Calculated properties

When an In atom (bonded to 5 O at 2.09 to 2.24 Å) in amorphous InGaZnO4 of low density (4.75 g/cm³) (defect-free, quenched sample 2) is calculated with LAK on r2SCAN geometries (remark: such values missed their lab check, which had only other elements; a learned potential made the glass), the C_Q (e²qQ/h) of ¹¹⁵In is 69 MHz.
We ran ωB97M(2)//PBE0-D3(BJ) on the gas-phase reaction TiEt3 → TiEt2 + Et and found that its bond dissociation enthalpy at 298 K is 248.1 kJ mol⁻¹.
When the process e⁻ + CF3NO → CF3⁻ + NO (DEA, gas phase) (parent molecule: trifluoronitrosomethane) is calculated with PBE0-D3(BJ)//ωB97X-D3(BJ) (remark: not checked against measurements), the thermodynamic energy threshold E_thr at 0 K is 0.07 eV.
When a Ga atom (bonded to 4 N at 1.94 to 1.97 Å; 5.8 Å into the Al0.25Ga0.75N from the interface at the metal face (0001) of Al0.25Ga0.75N) in a stack of Si3N4 on the polar planes of Al0.25Ga0.75N is calculated with r2SCAN ΔSCF on HSE06 geometries (remark: atoms' shifts narrowly missed their lab check; one small model of the interface), the Ga 2p binding energy shift relative to the average inside the Al0.25Ga0.75N layer is 0.00 eV.
We ran DFT (PBEsol) on the band of the Si-H stretch of SiH bonded to Si (one mode per cell) at the reacting site after the step SiH2CH3* → SiH* + CH4(g) (at two bonded surface atoms (Si-SiH2CH3 and Si-H)) on Si(110) surface with all other sites capped by H (simulation cell of 1.3 nm²) (remark: the product may have lower forms) and found that its avg. bond length (stretching bonds) is 1.543 Å.
We ran r2SCAN+rVV10 on perovskite BaTiO3 with 1 N and 1 F both substituting for O per 8 formula units (lowest-energy configuration found, relaxed to zero stress, space group Cm) (remark: not checked against measurements) and found that its effective co-ordination number of titanium is 5.2, its largest titanium shift from the ideal position is 0.25 Å, its largest oxygen shift from the ideal position is 0.07 Å, its largest nitrogen shift from the ideal position is 0.05 Å and its largest fluorine shift from the ideal position is 0.03 Å.
When the perovskite polymorph of PbTiO3 (monodomain P4mm phase under -1% (001) epitaxial strain, pseudocubic axes chosen so that a ≤ b, 0 K, lattice vectors fixed) is calculated with r2SCAN+rVV10 with PBEsol's Born charges and ε∞ (remark: this method missed its lab check; functionals give different space groups; the cell is polar, so this may be a frozen ferroelectric's response; r2SCAN+rVV10 missed a lab check of how strain shifts anatase's soft mode), the P_ind normal to the film (E = 1 MV/cm, softer sense) is 2.63 μC/cm2 and the volumetric energy storage density (ESD) at 1 MV/cm across the film thickness in the softer bias polarity is 1.33 J/cm³.
When the band of the B-F stretch of F bonded to B and Ru (one mode per cell) at the reacting site before the step F* + BF2* → BF3 (earlier: BF3 dissociates at its bond to F) on uncovered (0001) face of ruthenium (simulation cell of 1.0 nm²) is calculated with rev-vdW-DF2 (remark: not checked against measurements), the infrared intensity per cell for polarization perpendicular to the surface is 44 km/mol.